Calculated properties

HSE06 gives a Si atom (bonded to 4 O at 1.60 to 1.61 Å; 4.0 Å into the amorphous SiO2 from the interface) in a stack of Si(001)–SiO2 interface model 2 (remark: one small model of the interface) a ground-state IAO charge of Si of 1.84 e.